Calculated properties

compound & symmetry & theory & remark & B/G & longitudinal elastic wave velocity (vl) [km s⁻¹] & shear sound velocity [km s⁻¹] & mean sound velocity vm [km s⁻¹] & ΘD [K] & minimum lattice thermal conductivity κ_min [W m⁻¹ K⁻¹] \\
\hline
SrY3In4 & P4/mmm & r2SCAN & metallic, and in good metals electrons carry most of the heat & 2.13 & 3.77 & 2.03 & 2.26 & 222 & 0.47 \\
TaPd6Au & P4/mmm & r2SCAN & metallic, and in good metals electrons carry most of the heat & 2.72 & 4.57 & 2.27 & 2.55 & 305 & 0.82 \\
C5H7N9 & Pc & r2SCAN+rVV10 & - & 2.86 & 4.18 & 2.04 & 2.29 & 317 & 1.0 \\
LiMnAs & P4/nmm & r2SCAN & - & 1.33 & 4.80 & 2.94 & 3.25 & 368 & 0.86 \\